Calculated properties

Fe2PtPdSiGe [P4mm] (2 + 2 superlattice) was studied in PBEsol, where its calculated bandgap energy equals 0.00 eV.